Computed values

With DD-RSH-CAM, we obtain for a K dopant on an Al site (K<sub>Al</sub>) in indium aluminum phosphide (InAl<sub>3</sub>P<sub>4</sub>) (space group P-43m) (ordered phase of the alloy) (remark: this charge state isn't settled) a distance from the K atom to its nearest neighbour, P (charge +1) of 2.91 Å, a displacement of the K atom from the lattice site (charge +1) of 0.66 Å, a distance from the K atom to its nearest neighbour, P (charge 0) of 2.86 Å, a displacement of the K atom from the lattice site (charge 0) of 0.64 Å, a distance from the K atom to its nearest neighbour, P (charge -1) of 2.79 Å and a displacement of the K atom from the lattice site (charge -1) of 0.53 Å.